DFT results

compound; space group; case; method; surface energy [J/m²]
Ru2Rh (001) surface; C2/m; 18.4 Å thin film; DFT (r2SCAN); 2.63